Computed values

quartz-type boron arsenate / GGA-PBE / mass density 3.83 g/cm³ / decomposition energy (negative if stable) 48 meV atom⁻¹ / cohesive energy per atom 5.24 eV/atom [measured: density = 4.004 g/cm³ (high-pressure trigonal, quartz type, calculated from X-ray cell)]
HfHgZn in P63/mmc, hexagonal / r²SCAN / atomic volume 18.5 Å3/atom
Co3O2F4 in C2/m / r²SCAN / net spin moment 0.33 μB per atom
Ru3Sn in Pm-3n, cubic, spin polarization neglected / r²SCAN / mass density 11.40 g/cm³ / cohesive energy per atom 5.12 eV/atom / density of states at the Fermi level 1.37 per eV per atom